formula & system & theory & remark & indium-115 quadrupolar coupling C_Q [MHz] & quadrupolar asymmetry parameter ηQ \\
\hline
a-InGaO (In:Ga = 2:1) & In atom (bonded to 5 O; to 6 O without the defect; 2.23 Å from the defect) at an O vacancy (charge +2; the missing O was bonded to 2 In and 2 Ga; nearest metals In at 2.1 Å, Ga at 2.2 Å, In at 2.2 Å, Ga at 2.5 Å and Ga at 3.7 Å) & DFT-r2SCAN & such values missed their lab check, which had only other elements; a learned potential made the glass; the sign means little, as η is near 1 & 260 & 0.96 \\
amorphous In-Zn oxide (In:Zn = 2:1) & In atom (bonded to 6 O at 2.08 to 2.32 Å), defect-free, quenched sample 8 & DFT-r2SCAN & such values missed their lab check, which had only other elements; a learned potential made the glass & -86 & 0.61 \\